Simulation summary

- MoCr$_{3}$Al$_{2}$C$_{2}$ (molybdenum chromium aluminum carbide) [P3m1], biaxial ε$_{∥}$ = +1%, (10$\bar{1}$0) plane: DFT (PBEsol) computed band gap 0.0 eV
- Ca-Ga compound CaGa [Pnma]: hybrid DFT (HSE06) computed band gap 0.0 eV
- LaYScAlO6 [R3], -1% uniaxial strain along [11-20]: hybrid DFT (HSE06) computed band gap 6.0 eV
- monoclinic NbAlO$_{4}$: hybrid DFT (HSE06) computed band gap 5.2 eV
- Fe-Pd-Ni compound Fe$_{4}$Pd$_{3}$Ni [I4/mmm], biaxial ε$_{∥}$ = -0.8%, (001) plane: DFT (r2SCAN) computed band gap 0.0 eV
- Ca$_{3}$Mg$_{2}$Au$_{2}$P$_{4}$ (calcium magnesium gold phosphide) [P$\bar{3}$m1], shear strain of +3.6% between the [0001] and [1$\bar{1}$00] directions: PBEsol+D3(BJ) computed band gap 0.0 eV
- Cr-Au compound CrAu$_{5}$ [C2/m], -1% [001] uniaxial strain: PBEsol+DMFT computed band gap 0.0 eV
- C$_{5}$H$_{4}$P$_{2}$O$_{3}$Se$_{2}$ [P$\bar{1}$], external pressure of 2 GPa: evGW0@PBEsol computed band gap 3.2 eV